Q: What does r2SCAN give for Ti3PdAl2 [Cmmm]?
A: The formation energy is -0.50 eV/atom.

Q: What does r2SCAN give for Zr4Rh4InGa3 [Imm2]?
A: The formation energy is -0.73 eV/atom.

Task: estimate the HSE06 result for a sheet of MnPSe4 [C2/m] (1 layer) (remark: doubtful: it includes the strain energy of another functional's geometry).
Answer: formation energy -0.20 eV/atom

Q: What does MS1 give for AgSbSe3 [C2/m] (remark: doubtful: it includes the strain energy of another functional's geometry)?
A: The formation energy is -0.09 eV/atom.

Q: What does OFR2 give for Ru5Pt4 [I4/mmm] (remark: doubtful: it includes the strain energy of another functional's geometry)?
A: The formation energy is -0.02 eV/atom.

Task: estimate the r2SCAN result for Cs3KAc4Cl16 [R-3m].
Answer: formation energy -2.61 eV/atom

Task: estimate the SevenNet-l3i5 (machine-learned potential) result for Zr8Bi [I4/mmm].
Answer: formation energy -0.05 eV/atom

Q: What does SCAN+rVV10 give for alumina [Pbcn] (remark: doubtful: it includes the strain energy of another functional's geometry)?
A: The formation energy is -3.37 eV/atom.
Measurements on Al2O3 (Cr2O3 type, R-3c) find a formation enthalpy of -1674 kJ/mol (298 K).

Q: What does PBEsol give for Ba2MgSn2 [C2/m]?
A: The formation energy is -0.65 eV/atom.

Task: estimate the PBEsol+D3 result for ZnCd3Sn4As6Sb2 [P1] (remark: doubtful: it includes the strain energy of another functional's geometry).
Answer: formation energy -0.03 eV/atom

Task: estimate the r2SCAN result for Cs3BP2 [C2/c].
Answer: formation energy -0.58 eV/atom

Task: estimate the MS1 result for CsTlTeSe2 [C2/m] (remark: doubtful: it includes the strain energy of another functional's geometry).
Answer: formation energy -0.58 eV/atom